{"formula": "ion-pair production in the gas phase (e + Ni(OAc)2 → Ni(OAc)⁺ + OAc⁻ + e)", "xc": "r2SCAN-D4//ωB97X-D3(BJ)", "remark": "not checked against measurements; a ground state's spin is unsure", "thermochemical threshold energy at 0 K [eV]": 9.03}
{"formula": "ion-pair production in the gas phase (e + GeCl2I → GeClI⁺ + Cl⁻ + e)", "xc": "CCSD(T)//ωB97X-D3(BJ)", "remark": "not checked against measurements", "thermochemical threshold energy at 0 K [eV]": 7.95}
{"formula": "rearranged form of bare monoclinic HfO2(001), after replacing 5.7 O per nm² by S", "case": "1.05 nm² surface cell", "xc": "HSE06//r2SCAN+rVV10", "remark": "a rebuilt layer, which a real surface needn't reach", "highest occupied level of the slab's upper half (relative to vacuum) [eV]": -7.50, "lowest unoccupied level of the slab's upper half (relative to vacuum) [eV]": -4.03}
{"formula": "amorphous In-Ga-Zn oxide (In:Ga:Zn = 1:3:2)", "case": "O atom (bonded to 1 In and 2 Ga; 3.30 Å from the defect) at an O vacancy holding one H (charge +1; as H on metal; the missing O was bonded to 2 In, 1 Ga and 1 Zn; nearest metals Ga at 1.7 Å, In at 2.1 Å, In at 2.6 Å, Zn at 2.6 Å and Ga at 3.7 Å)", "xc": "DFT-r2SCAN", "remark": "such values missed their lab check; a learned potential made the glass", "quadrupole coupling C_Q of ¹⁷O [MHz]": 4.51, "field-gradient asymmetry η": 0.35}
{"formula": "oxygen atom at a regular site near the amorphous SiO2/amorphous InGaZnO4 interface, structural model 2", "case": "1.8 Å into the amorphous SiO2 from interface 2, total charge +1, reaction: O-H → H on another O, sought towards the channel's middle", "xc": "HISS", "remark": "one path at one site in one model; not checked against measurements", "forward barrier [eV]": 0.86, "reverse barrier [eV]": 0.02, "reaction energy (final less initial state) [eV]": 0.83}
{"formula": "the 180° domain wall on (11-20) in wurtzite Al0.833Sc0.083Ga0.083N", "case": "the armchair inversion boundary, one random arrangement of 240 sites", "xc": "r2SCAN+rVV10", "lattice constant a (of a single domain) [Å]": 3.146, "lattice constant c (of a single domain) [Å]": 5.013}
{"formula": "neutral Mn atom interacting with a neutral Rh atom in vacuum", "case": "pair energy minus the sum of the isolated-atom energies, lowest state found", "xc": "scalar-relativistic PBE0", "remark": "not checked against measurements", "interaction energy (1.2 Å apart) [eV]": 37.81, "interaction energy (1.3 Å apart) [eV]": 22.27, "interaction energy (1.4 Å apart) [eV]": 13.21, "interaction energy (1.5 Å apart) [eV]": 7.414, "interaction energy (1.6 Å apart) [eV]": 3.637, "interaction energy (1.8 Å apart) [eV]": 0.104}
{"formula": "Ir", "sg": "Fm-3m", "case": "N-N pair (interstitial N), 108-site supercell", "xc": "RPBE on rescaled r2SCAN geometries", "remark": "not checked against measurements; the interaction reaches far, so further shells and periodic images may matter; only an order of magnitude, with no vibrational entropy", "log10 of the equilibrium pairing constant (the pairs' concentration over the product of the lone atoms', all per host atom, in dilute solution at 100 °C)": 4.2, "log10 of the equilibrium pairing constant (the pairs' concentration over the product of the lone atoms', all per host atom, in dilute solution at 400 °C)": 2.3}
{"formula": "clean Mo(110)", "case": "Si atom (bonded to 4 O, and to Mo of the surface) of intact adsorbed Si(OEt)4, coverage 0.89 × 10¹⁴ cm⁻²", "xc": "r2SCAN ΔSCF on r2SCAN+rVV10 geometries", "remark": "its lab check passed, but had no case like this; partly dissociated, with a bond stretched by over 18%", "core-level Si 2p3/2 binding energy (from the Fermi level, calibrated to one measured line) [eV]": 101.57}
{"formula": "silicon-I", "case": "substitutional beryllium dopant, lowest-energy configuration for each charge state", "xc": "DFT-HSE06", "transition level above the valence band top at a hydrostatic volume change of -1.5% (-1/-2) [eV]": 0.402, "transition level above the valence band top at a hydrostatic volume change of +1.5% (-1/-2) [eV]": 0.420, "transition level above the valence band top at -2% biaxial strain in the (001) plane in the most favourable orientation (-1/-2) [eV]": 0.389, "transition level above the valence band top at +2% biaxial strain in the (001) plane in the most favourable orientation (-1/-2) [eV]": 0.328, "transition level above the valence band top at -1% strain under uniaxial stress along [110] in the most favourable orientation (-1/-2) [eV]": 0.387, "transition level above the valence band top at +1% strain under uniaxial stress along [110] in the most favourable orientation (-1/-2) [eV]": 0.398}
{"formula": "bare RuAl (110) substrate", "case": "surface Al atom (bonded to 6 Ru and 3 Al, and to Cl of the adsorbate; level with the adsorbate-free surface's top heavy atom) beside reacted WOCl4 (split into Cl3OW (on Al and Ru) and Cl (on Al and Ru)), coverage 1.00 × 10¹⁴ cm⁻²", "xc": "r2SCAN ΔSCF on r2SCAN+rVV10 geometries", "remark": "its lab check passed, but had no case like this; its calibration, in a metal, may not carry over; other products may be lower", "core-level Al 2p3/2 binding energy (from the Fermi level, calibrated to one measured line) [eV]": 72.20}
{"formula": "the reaction SiCl2N(CH3)2* → N(CH3)2* + SiCl2* on Ni-terminated δ-Ni2Si(100) (axes b < a < c)", "xc": "harmonic transition-state theory on optB88-vdW//rev-vdW-DF2", "remark": "the same calculation in rev-vdW-DF2 missed its lab check on barriers", "log10 of the forward rate constant in s⁻¹ (200 °C)": 0.6, "log10 of the forward rate constant in s⁻¹ (300 °C)": 2.8, "log10 of the forward rate constant in s⁻¹ (400 °C)": 4.4, "log10 of the backward rate constant in s⁻¹ (300 °C, per site at unit coverages)": 6.4}
{"formula": "zinc-blende gallium(III) arsenide", "sg": "F-43m, no. 216", "case": "migration of the titanium interstitial, path: the lowest for long-range travel, charge +1", "xc": "DFT-PBEsol", "remark": "the same calculation in r2SCAN missed its lab check", "isotropic principal value of the saddle's elastic dipole less the ground state's orientation average (positive if it expands the crystal) [eV]": 6.1}
{"formula": "AbA-BcB-stacked bilayer of Janus MoSSe (Se-Mo-S, bottom to top) on WSe2", "case": "bottom-up stacking notation, uppercase anions, strained into a commensurate 1×1 cell", "xc": "optB86b-vdW", "remark": "not checked against measurements", "electrostatic potential step (vacuum above minus below) [mV]": -824.3, "interlayer shear mode of rigid layers [cm-1]": 16.8, "interlayer breathing mode of rigid layers [cm-1]": 28.6}
{"formula": "perovskite-phase SrTiO3 with Zr occupying 1 of the Ti sites in 4 formula units", "case": "(001) epilayer with 0% strain along both in-plane directions, space group P1, referred to pseudocubic axes a ≤ b, monodomain, constant strain, 0 K", "xc": "DFT (LDA)", "remark": "the same calculation in r2SCAN+rVV10 missed its lab check; for one orientation of the dopants; the cell is polar, so this may be a frozen ferroelectric's response; its symmetry isn't settled; omits the quantum motion that keeps real SrTiO3 non-polar", "permittivity between fields of ±1 MV/cm (normal to the film)": 69.9, "polarization induced by 1 MV/cm (normal to the film, in the stiffer sense) [μC/cm²]": 4.61, "energy density stored at 1 MV/cm (normal to the film, in the stiffer sense) [J/cm³]": 2.22}
{"formula": "the reaction CH3CHCH2* → CH2CHCH2* + H* on Rh(111) precovered with 9.9 CO per nm²", "case": "1.01 nm² cell", "xc": "RPBE//rev-vdW-DF2", "remark": "not checked against measurements", "reaction energy (each species adsorbed separately) [eV]": -0.06}